Q: What does r2SCAN meta-GGA give for Ba2LaTaO6 (R-3, no. 148) (remark: doubtful: the cell's symmetry or starting geometry may have kept it from a lower structure)?
A: The hole effective mass mh* harmonically averaged over directions is 1.878 m_e.

Q: What does r2SCAN meta-GGA give for NbS2H (R3m, no. 160)?
A: The hole effective mass mh* harmonically averaged over directions is 0.912 m_e.

Q: What does HSE06 hybrid DFT give for orthorhombic tridymite (silicon(IV) oxide) (C2221, no. 20) (remark: doubtful)?
A: The hole effective mass mh* harmonically averaged over directions is 2.307 m_e.

Task: estimate the DFT (PBEsol) result for InAlAs2 (P3m1, no. 156).
Answer: hole effective mass mh* harmonically averaged over directions 0.119 m_e

Task: estimate the r2SCAN+D3(BJ) result for C2H4O2SSe (Pc) (at 1.5 GPa).
Answer: hole effective mass mh* harmonically averaged over directions 1.403 m_e

Q: What does HSE06 hybrid DFT give for LaKF4 (P4/mmm) (remark: doubtful)?
A: The hole effective mass mh* harmonically averaged over directions is 2.714 m_e.

Q: What does LAK give for chalcopyrite MgSiN2 (I-42d) (-2.4% biaxial strain in the (001) plane)?
A: The hole effective mass mh* harmonically averaged over directions is 1.719 m_e, the energy relative to the unstrained structure is 8.483 meV/atom and the average of the two in-plane principal stresses (tension taken as positive) is -5.476 GPa.

Task: estimate the rVV10 result for C8H26Al2N4 (P-1, no. 2) (+1% biaxial strain in the (001) plane) (remark: doubtful).
Answer: hole effective mass mh* harmonically averaged over directions 3.172 m_e

Q: What does DFT (PBEsol) give for GaAl4P4As (R3m, no. 160)?
A: The hole effective mass mh* harmonically averaged over directions is 0.329 m_e and the median of the energy distribution of optical transitions is 4.490 eV.

Q: What does DFT-LDA give for Ge3Cl4Br2 (P-3m1, no. 164)?
A: The hole effective mass mh* harmonically averaged over directions is 1.167 m_e.

Task: estimate the r2SCAN meta-GGA result for C4H5N2O3P (P21/c, no. 14) (at 3 GPa) (remark: doubtful).
Answer: hole effective mass mh* harmonically averaged over directions 2.398 m_e

Task: estimate the HSE06+D3 result for C12H10Cl2HgN2O4 (P-1, no. 2) (remark: doubtful).
Answer: hole effective mass mh* harmonically averaged over directions 2.610 m_e

Task: estimate the DFT (PBEsol) result for BiSbOSe2 (Cmc21, no. 36) (on the lattice of BiSbOS2).
Answer: hole effective mass mh* harmonically averaged over directions 0.406 m_e

Q: What does DFT (PBEsol) give for chalcopyrite ZnSiP2 (I-42d)?
A: The hole effective mass mh* harmonically averaged over directions is 0.269 m_e.
Measurements on it find a hole mass of 0.4 m_e.

Q: What does r2SCAN+D3(BJ) give for LiNCO (R-3)?
A: The hole effective mass mh* harmonically averaged over directions is 2.919 m_e.

Task: estimate the DFT (PBEsol) result for K2CeAg2S4 (C2/m, no. 12) (remark: doubtful).
Answer: hole effective mass mh* harmonically averaged over directions 1.073 m_e

Task: estimate the rev-vdW-DF2 result for Sn2HfSSe5 (P3m1, no. 156).
Answer: hole effective mass mh* harmonically averaged over directions 0.703 m_e

Task: estimate the HSE06 hybrid DFT result for InS (indium(II) sulfide) (Pnnm, no. 58) (+3% uniaxial strain along [100], other dimensions held) (remark: doubtful).
Answer: hole effective mass mh* harmonically averaged over directions 0.706 m_e

Q: What does MGGAC give for Ca6SO2Cl6 (P-31m, no. 162)?
A: The hole effective mass mh* harmonically averaged over directions is 1.491 m_e.

Task: estimate the r2SCAN meta-GGA result for Al2SSe2 (I41md).
Answer: hole effective mass mh* harmonically averaged over directions 0.555 m_e

Task: estimate the r2SCAN meta-GGA result for brookite titanium(IV) oxide (Pbca, no. 61) (+5.4% shear strain between [001] and [100]).
Answer: hole effective mass mh* harmonically averaged over directions 1.547 m_e, energy relative to the unstrained structure 10.79 meV/atom and σ_shear 5.922 GPa
In the lab, unstrained TiO2 (anatase, I41/amd) shows a hole mass of 0.8 m_e (298 K).

Task: estimate the r2SCAN meta-GGA result for PdZnC4N4 (P42/mcm, no. 132) (at 3 GPa).
Answer: hole effective mass mh* harmonically averaged over directions 5.968 m_e

Task: estimate the r2SCAN+D3(BJ) result for C8H18As2O4 (C2/m, no. 12) (remark: doubtful).
Answer: hole effective mass mh* harmonically averaged over directions 4.075 m_e

Q: What does r2SCAN meta-GGA give for Cd2Zn3Se5 (I-4m2, no. 119) (+2.4% biaxial strain in the (001) plane)?
A: The hole effective mass mh* harmonically averaged over directions is 0.319 m_e, the energy relative to the unstrained structure is 5.361 meV/atom and the average of the two in-plane principal stresses (tension taken as positive) is 1.397 GPa.

Task: estimate the DFT-LDA result for WOBr4 (I4) (-2.25% biaxial strain in the (001) plane, other dimensions held) (remark: doubtful).
Answer: hole effective mass mh* harmonically averaged over directions 0.375 m_e, energy relative to the unstrained structure 4.466 meV/atom and average of the two in-plane principal stresses (tension taken as positive) -1.482 GPa

Q: What does HISS+SOC give for Pb3Zn5S6Te2 (P3m1, no. 156) (on the lattice of Cd3Zn5S6Te2) (remark: doubtful)?
A: The hole effective mass mh* harmonically averaged over directions is 0.322 m_e.

Q: What does DFT (PBEsol) give for SrHfO3 (strontium hafnium oxide) (Cmcm, no. 63) (-1% uniaxial strain along [100])?
A: The hole effective mass mh* harmonically averaged over directions is 2.342 m_e, the energy relative to the unstrained structure is 0.559 meV/atom and the σ (uniaxial, tension positive) is -0.811 GPa.

Task: estimate the r2SCAN meta-GGA result for Cu2CdSiSeS3 (P1) (remark: doubtful).
Answer: hole effective mass mh* harmonically averaged over directions 0.611 m_e

Q: What does r2SCAN+rVV10 give for GeBi2Te4 (R-3m) (-2.4% uniaxial strain along [11-20])?
A: The hole effective mass mh* harmonically averaged over directions is 0.174 m_e, the energy relative to the unstrained structure is 3.652 meV/atom and the σ (uniaxial, tension positive) is -1.496 GPa.

Task: estimate the rVV10 result for C10H6S2 (P-1).
Answer: hole effective mass mh* harmonically averaged over directions 2.612 m_e

Task: estimate the MN15-L result for HfPtS3Te (P3m1, no. 156) (+1.5% uniaxial strain along [0001]) (remark: doubtful).
Answer: hole effective mass mh* harmonically averaged over directions 2.579 m_e

Q: What does DFT (PBEsol) give for Mg2YTaO6 (R3) (remark: doubtful)?
A: The hole effective mass mh* harmonically averaged over directions is 3.260 m_e.